DFT results

HSE gives Ti₃Ta₃Al₂C₄ in P3̄m1 a formation energy from the elements of -0.83 eV atom⁻¹.

Stillinger-Weber (force field) predicts that Cd₃HgSe₄ in I4̄2m has a wavenumber of the lowest-lying optical phonon at the Brillouin zone centre (negative if imaginary) of 85.99 cm^-1.

LDA predicts that La₃Ag in P4/mmm (remark: doubtful: it includes the strain energy of another functional's geometry) has a formation energy from the elements of -0.07 eV atom⁻¹.

HSE06+D3(BJ) gives HfTi₄S₄Se₆ in P3m1 a wavenumber of the lowest-lying optical phonon at the Brillouin zone centre (negative if imaginary) of 20.04 cm^-1.

LDA gives NbAl7 in Fm-3m a volume of 15.6 A^3/atom.

GGA-PBEsol predicts that B₂PAs in P4̄m2 (at 16 GPa) (remark: without LO-TO splitting) has a top zone-centre optical mode of 829 cm^-1.

HSE predicts that ZnWO4 in C2/c has a calculated band gap Eg of 4.57 eV.

rMS-RPBEl gives NbMoAgAl₅ in Pmm2 a calculated band gap Eg of 0.00 eV.

GGA-PBEsol predicts that cesium nitrate in R3m has a formation energy from the elements of -1.14 eV atom⁻¹. Experimentally, CsNO3 (P31) has a formation enthalpy of -506 kJ/mol (298 K).

MS0 gives 1T-ZrTe2 in P-3m1 (+3% uniaxial strain along [1-100]) an electronic DOS in a window of about ±0.2 eV centered on the Fermi energy of 0.223 states/eV per atom and an average band velocity magnitude at EF of 3.814 10⁵ m/s.

PET-OMat-S (machine-learned potential) predicts that In₂SnS in I4̄2d ((001) biaxial strain, ε = +1.5%) (remark: without LO-TO splitting) has a top zone-centre optical mode of 205 cm^-1.

GGA-PBEsol gives LaAgIn₅ in P4/mmm a formation energy from the elements of -0.31 eV atom⁻¹.